{"formula": "nitrogen-on-oxygen substitutional defect in InGaZnO4 (amorphous, 3 K/ps cooling)", "case": "O site, original bond lengths Ga–O 1.85 Å, Zn–O 1.96 Å, In–O 2.16 and 2.38 Å", "xc": "r2SCAN", "remark": "a learned potential made the glass; not checked against measurements, and a related check on crystals missed; the RPA puts such levels lower in energy; one site in one model", "(1+/1-) CTL below the CBM [eV]": 1.14}